{"formula": "TiPd4Al3 (11-20) surface", "sg": "No. 166", "case": "8.7 Å film", "xc": "EAM (force field)", "γ_surf [J/m²]": 1.20}
{"formula": "Ti4SnC2Se", "sg": "P-6m2", "case": "(11-20) surface, 8.0 Å film", "xc": "PBEsol", "γ_surf [J/m²]": 2.20}
{"formula": "Zr2Pd4ZnAl (10-10) surface", "sg": "No. 164", "case": "11.1 Å film", "xc": "PET-OMat-S (machine-learned potential)", "γ_surf [J/m²]": 1.85}
{"formula": "Ga2Al2P3As (11-20) surface", "sg": "No. 156", "case": "5.8 Å film", "xc": "HSE06", "γ_surf [J/m²]": 0.83}